Simulation summary

1. isolated slab with 12 metal-atom layers built from bulk ferroelectric Pca21 ZrO$_2$ in the (011) orientation, bulk polarization along c, pristine surfaces: r2SCAN+rVV10 (remark: not checked against measurements; it may have no barrier to the lower form; only metastable) mean bond length of O bound to 2 cations (at the polarization's negative face) 2.01 Å, mean Bader charge of O bound to 2 cations (at the polarization's negative face) -1.25 e, mean bond length of O bound to 3 cations (at the polarization's negative face) 2.12 Å, mean Bader charge of O bound to 3 cations (at the polarization's negative face) -1.32 e
2. tantalum nitride [P-6m2, #187], sodium interstitial defect: PBEsol on r2SCAN geometries (remark: not checked against measurements; a structure wasn't relaxed in its final electronic state) solution energy (against bulk Na) 11.04 eV
3. amorphous Ga-Zn oxide (Ga:Zn = 2:1), O atom (bonded to 2 Ga and 1 Zn; 2.61 Å from the defect) at an O vacancy holding two H (charge +2; as one H on metal and a hydroxyl; the missing O was bonded to 2 Ga and 2 Zn; nearest metals Ga at 1.7 Å, Ga at 2.3 Å, Zn at 2.4 Å, Zn at 2.5 Å and Ga at 3.5 Å): r2SCAN (remark: such values missed their lab check; a learned potential made the glass) quadrupole coupling C_Q of ¹⁷O 5.90 MHz, field-gradient asymmetry η 0.26
4. V_O near the m-HfO$_2$(001)/a-SiO$_2$ interface, 6.0 Å into the amorphous SiO2 from interface 1, total charge 0, reaction: Si-Si + NH3 → Si-NH2 + H-Si: RPBE + transition-state theory with a kT/h prefactor (remark: one path at one site in one model; not checked against measurements) log10 of the zero-point-corrected forward rate per second (at 125 °C) -9.0, log10 of the zero-point-corrected forward rate per second (at 400 °C) 0.2, log10 of the zero-point-corrected reverse rate per second (at 125 °C) -12.1, log10 of the zero-point-corrected reverse rate per second (at 400 °C) -1.7